First-principles data

Compound & Space group & Case & Method & Remark & Result \\
\hline
tetragonal Cu8In & I4/mmm & - & PBEsol & - & electronic DOS in a window of about ±0.2 eV centered on the Fermi energy 0.319 states/eV per atom; G_VRH 48.01 GPa; E_VRH 130.1 GPa; single-crystal elastic constant C11 231.7 GPa; single-crystal elastic constant C12 86.68 GPa; single-crystal elastic constant C13 131.2 GPa \\
orthorhombic MoCo3 & Pmmn & (100) face, 6.0 Å film & r²SCAN+rVV10 & doubtful & electronic DOS in a window of about ±0.2 eV centered on the Fermi energy 0.906 states/eV per atom; spin polarization around the Fermi energy -18.52 %; max. atomic spin moment m_s 1.459 μ_B \\
hexagonal Sc3RhIn3Sn2 & P-62m & (10-10) face, 6.3 Å film & rev-vdW-DF2 & - & electronic DOS in a window of about ±0.2 eV centered on the Fermi energy 0.765 states/eV per atom \\
Zr2Al3 & - & thin (110)-oriented layer, about 9 Å thick ({210} on the underlying cubic axes) & v2-sregTM & - & electronic DOS in a window of about ±0.2 eV centered on the Fermi energy 0.750 states/eV per atom \\
MoRu2Al & P4/mmm & (110) surface, 4.2 Å film & vdW-DF3-opt1 & - & electronic DOS in a window of about ±0.2 eV centered on the Fermi energy 0.747 states/eV per atom \\
CoGa2 & I4/mmm & (100) surface, 7.9 Å film & TM & - & electronic DOS in a window of about ±0.2 eV centered on the Fermi energy 0.703 states/eV per atom \\
tetragonal Pd3CuGa2 & P4/mmm & - & TM & doubtful & electronic DOS in a window of about ±0.2 eV centered on the Fermi energy 0.404 states/eV per atom \\
cubic ScRhCoIn & F-43m & - & MVS & - & electronic DOS in a window of about ±0.2 eV centered on the Fermi energy 0.311 states/eV per atom; Fermi-surface average of v_F 3.703 10⁵ m/s \\
orthorhombic Hf2TiN & Immm & (010) face, 8.1 Å film & r²SCAN+SOC & - & electronic DOS in a window of about ±0.2 eV centered on the Fermi energy 0.680 states/eV per atom \\
cubic VMnRuZn & F-43m & (110) face, 4.2 Å film & PBEsol & doubtful & electronic DOS in a window of about ±0.2 eV centered on the Fermi energy 0.778 states/eV per atom; spin polarization around the Fermi energy -35.58 %; max. atomic spin moment m_s 2.973 μ_B \\
monoclinic Y2ZnSn & P21/m & - & SOGGA & - & electronic DOS in a window of about ±0.2 eV centered on the Fermi energy 1.028 states/eV per atom \\
rhombohedral Sn4Bi2P & R-3m & - & r2SCAN & - & electronic DOS in a window of about ±0.2 eV centered on the Fermi energy 0.431 states/eV per atom \\
Nb11Mo & Cmmm & (010) surface, 6.9 Å film & PBEsol & - & electronic DOS in a window of about ±0.2 eV centered on the Fermi energy 1.257 states/eV per atom \\
rhombohedral Sr2PdAl & R3m & (11-20) face, 8.7 Å film & HSE03 & doubtful & electronic DOS in a window of about ±0.2 eV centered on the Fermi energy 0.858 states/eV per atom \\
rhombohedral Ta2Mo5 & R-3m & (0001) face, 12.8 Å film & r²SCAN+SOC & - & electronic DOS in a window of about ±0.2 eV centered on the Fermi energy 0.559 states/eV per atom \\
monoclinic Pd8AuSn2 & C2/m & (001) face, 12.1 Å film & r2SCAN & - & electronic DOS in a window of about ±0.2 eV centered on the Fermi energy 0.546 states/eV per atom \\
hexagonal TaMo3C2N2 & P-6m2 & (11-20) face, 7.2 Å film & r2SCAN & - & electronic DOS in a window of about ±0.2 eV centered on the Fermi energy 0.452 states/eV per atom \\
tetragonal WFe2Al & P4/mmm & - & r²SCAN+SOC & - & electronic DOS in a window of about ±0.2 eV centered on the Fermi energy 0.854 states/eV per atom \\
hexagonal Y3PtIn5 & P-62m & (10-10) face, 19.2 Å film & r²SCAN+SOC & - & electronic DOS in a window of about ±0.2 eV centered on the Fermi energy 0.412 states/eV per atom \\
Hf4GePN2 & P-6m2 & - & r2SCAN & - & electronic DOS in a window of about ±0.2 eV centered on the Fermi energy 0.254 states/eV per atom \\
tetragonal Ca2Ir2In & P4/mbm & - & LDA & - & electronic DOS in a window of about ±0.2 eV centered on the Fermi energy 0.314 states/eV per atom \\
orthorhombic Ti2AlO5 & Cmcm & (001) face, 9.7 Å film & optPBE-vdW & - & electronic DOS in a window of about ±0.2 eV centered on the Fermi energy 0.506 states/eV per atom \\
tetragonal Ti2VFe & P4/mmm & (110) face, 8.3 Å film & HSE06 & - & electronic DOS in a window of about ±0.2 eV centered on the Fermi energy 0.657 states/eV per atom \\
Zr2TiN2 & C2/m & (010) surface, 6.9 Å film & PBEsol & - & electronic DOS in a window of about ±0.2 eV centered on the Fermi energy 0.603 states/eV per atom \\